Crystal	Symmetry	Functional	Remark	Net magnetic moment [μB/atom]
monoclinic lithium calcium vanadium nitride (Li<sub>4</sub>Ca<sub>3</sub>V<sub>2</sub>N<sub>6</sub>)	C2/m, monoclinic	r2SCAN+rVV10	-	0.00
tetragonal Ba<sub>4</sub>MnO<sub>4</sub>N	P4/nmm, tetragonal	DFT (r2SCAN)	-	0.00
LaCuP	P-6m2	DFT (LDA)	-	0.00
tetragonal vanadium molybdenum fluoride (VMoF<sub>6</sub>)	P4/mmm, tetragonal	r2SCAN+U+rVV10	-	0.00
rhombohedral CsSbCl<sub>6</sub> (cesium hexachloroantimonate)	R-3, rhombohedral	DFT-PBE	-	0.00
rhombohedral gallium chromium vanadium oxide (GaCr<sub>2</sub>VO<sub>6</sub>)	R3, rhombohedral	r2SCAN+rVV10	-	0.20
tetragonal SrN<sub>2</sub> (strontium diazenide)	I4/mmm, tetragonal	r2SCAN+rVV10	-	0.00
K2MgF4	I4/mmm	DFT (r2SCAN)	-	0.00
cubic lithium beryllium silicide (Li<sub>2</sub>BeSi)	F-43m, cubic	DFT-PBE	-	0.00
SnCl2	P63/m	r2SCAN+rVV10	-	0.00
CsFeO2	Ima2	hybrid DFT (HSE06)	-	0.00
Sr2NBr	P-3m1	r2SCAN+rVV10	-	0.00
tetragonal sodium iron arsenide (NaFe<sub>4</sub>As<sub>4</sub>)	P4mm, tetragonal	DFT (r2SCAN)	-	0.00
monoclinic BaTeO<sub>3</sub> (barium tellurite)	P2<sub>1</sub>/m, monoclinic	r2SCAN+D3	-	0.00
RuCrSr2O6	R-3, #148	hybrid DFT (HSE06)	-	0.00
orthorhombic PbGeF<sub>8</sub>	Cmmm, orthorhombic	DFT (r2SCAN)	-	0.00
hexagonal lanthanum nickel arsenide (LaNiAs)	P6<sub>3</sub>/mmc, hexagonal	DFT-PBE	-	0.00
hexagonal Ti<sub>3</sub>Tc<sub>3</sub>Ge<sub>2</sub>Si	P-62m, hexagonal	DFT (r2SCAN)	-	0.00
tetragonal potassium copper mercury iodide (KCuHgI<sub>4</sub>)	I-4, tetragonal	r2SCAN+rVV10	-	0.00
tetragonal rubidium lithium tungsten chloride (Rb<sub>2</sub>LiWCl<sub>6</sub>)	P4/mmm, tetragonal	r2SCAN+U+rVV10	-	0.00
NbMn3B4	Pm	DFT (r2SCAN)	-	0.92
rhombohedral intermetallic ThPt<sub>2</sub>Cu	R-3m, rhombohedral	DFT (r2SCAN)	-	0.00
CdNi4Sm	F-43m, #216	DFT (r2SCAN)	4f moments left out	0.13
monoclinic WS<sub>2</sub> (tungsten disulfide)	Pm, monoclinic	DFT-PBE	-	0.01
monoclinic Te<sub>7</sub>SCl<sub>2</sub>	Cm, monoclinic	r2SCAN+D4	-	0.00
NaReF6	Fm-3m	DFT (r2SCAN)	-	0.00
hexagonal tantalum vanadium nitride (Ta<sub>2</sub>VN<sub>3</sub>)	P-62m, hexagonal	DFT (r2SCAN)	-	0.00
Os2TaGa	Fm-3m	DFT-PBE	-	0.00
trigonal Pt<sub>2</sub>GeS<sub>6</sub>	P-31m, trigonal	HSE06+D3	-	0.00
NaFe2O3	P-3m1	r2SCAN+rVV10	-	0.00
tetragonal rubidium cobalt fluoride (Rb<sub>2</sub>CoF<sub>5</sub>)	P4/mmm, tetragonal	r2SCAN+U	-	0.00
tetragonal intermetallic Na<sub>7</sub>Ca<sub>4</sub>Bi<sub>5</sub>	I-4, tetragonal	DFT (r2SCAN)	-	0.00